r2SCAN gives AuGa in P213 a magnetic moment of 0.00 μ_B/atom.
r2SCAN gives LiSc<sub>2</sub>Pb in I4/mmm a magnetic moment of 0.00 μ_B/atom.
r2SCAN gives ThHg<sub>3</sub> in Pm-3m a magnetic moment of 0.00 μ_B/atom.
PBE predicts that KHg<sub>2</sub>Sn<sub>2</sub> in I4/mmm has a magnetic moment of 0.00 μ_B/atom.
PBEsol gives ZrNiAl in P-62m a magnetic moment of 0.00 μ_B/atom.
r2SCAN predicts that EuNbN<sub>2</sub> in R-3m has a magnetic moment of 0.00 μ_B/atom.
r²SCAN+rVV10 predicts that Cd<sub>3</sub>W<sub>4</sub>Se<sub>8</sub>Br<sub>6</sub> in P312 has a magnetic moment of 0.00 μ_B/atom.
r2SCAN predicts that KTa<sub>3</sub>O<sub>5</sub>F<sub>6</sub> in R32 has a magnetic moment of 0.00 μ_B/atom.
r2SCAN predicts that LaRuGeSi<sub>2</sub> in I4mm has a magnetic moment of 0.00 μ_B/atom.
r2SCAN gives Tl<sub>2</sub>BaTiSe<sub>4</sub> in I-42m a magnetic moment of 0.00 μ_B/atom.
r2SCAN predicts that Zr<sub>3</sub>Ru<sub>3</sub>Sb<sub>2</sub>As in P-62m has a magnetic moment of 0.00 μ_B/atom.
HSE06 gives MgCdS2 in R-3m a magnetic moment of 0.00 μ_B/atom.
r²SCAN+rVV10 predicts that NaLiTe in F-43m has a magnetic moment of 0.00 μ_B/atom.
r²SCAN+rVV10 gives SiTeSe in I2<sub>1</sub>2<sub>1</sub>2<sub>1</sub> a magnetic moment of 0.00 μ_B/atom.
r²SCAN+rVV10 predicts that LiAsF<sub>6</sub>·3H<sub>2</sub>O in P6<sub>3</sub>mc has a magnetic moment of 0.00 μ_B/atom.
r2SCAN gives HfTi<sub>2</sub>Te in P4/mmm a magnetic moment of 0.00 μ_B/atom.
r2SCAN gives Pt4B in R3c a magnetic moment of 0.00 μ_B/atom.
r2SCAN predicts that InTi<sub>4</sub>N<sub>3</sub> in P-6m2 has a magnetic moment of 0.00 μ_B/atom.
r2SCAN predicts that Na<sub>2</sub>Sr<sub>2</sub>U<sub>3</sub>O<sub>12</sub> in R-3m has a magnetic moment of 0.00 μ_B/atom.
r2SCAN predicts that Ta<sub>2</sub>NiH in C2/m has a magnetic moment of 0.00 μ_B/atom.
r²SCAN+rVV10 gives C2ON2 in Cmc21 a magnetic moment of 0.00 μ_B/atom.
PBEsol predicts that stumpflite (PtSb) has a magnetic moment of 0.00 μ_B/atom.
r2SCAN gives BaB2Se4 in Cccm a magnetic moment of 0.00 μ_B/atom.
r²SCAN+rVV10 predicts that CsCuMgTe2 in P2/m has a magnetic moment of 0.00 μ_B/atom.